{"compound": "Th₃La₂P₅", "space_group": "I4/mmm", "method": "DFT-r2SCAN", "average volume per atom [Å^3/atom]": 26.1}